Simulation summary

DFT (PBE) run on monoclinic InGa5As6 in #8 finished: volume = 24.9 Å³/atom
BLYP run on trigonal InGa2Al3P6 in #157, neutral point defect Va_Al, cell size N_atoms = 36 finished: theoretical widest gap near the Fermi level = 1.401 eV, theoretical gap between filled and empty levels = 0.000 eV